Simulation summary

[r²SCAN+U+rVV10] MnHgNaF6 [#4]: energy of formation = -2.44 eV per atom
[HSE06] TcNiBa2O6 [#186]: band gap by HSE06 = 1.36 eV
[PBEsol] Ag4Cl5F3 [#6]: density = 4.59 g/cm³, states at Fermi level = 0.98 per eV per atom
[PBE] Zn2Pd3Cr [#123]: largest atomic moment = 3.04 μB, magnetisation = 0.00 T, size of the spin polarisation at Fermi level = 0.0 %, lead of parallel spins over the best other order = -364 meV per magnetic atom